Calculated properties

Q: What does PBEsol ΔSCF on r²SCAN+rVV10 geometries give for a surface Hf atom (bonded to 6 O, and to O of the adsorbate; 1.6 Å below the adsorbate-free surface's top heavy atom; one of 2 alike) beside the adsorbed product of the step O-H* + MoO2Cl2 → O-MoO2Cl* + HCl on hydroxylated monoclinic HfO2(-111), with 2.3 terminal OH and 2.3 bridging OH per nm² (coverage 0.76 per nm²) (remark: its lab check passed, but had no case like this; the product may have lower forms; less sure for a transition metal in a compound)?
A: The ΔBE(Hf 4f7/2) vs. the substrate peak is 0.15 eV.